Calculated properties

Within PBE+D3(BJ), TiSnNbTe6 in No. 8 is found to have a mean distance from the Te site to its 3 nearest neighbours of 2.841 Å.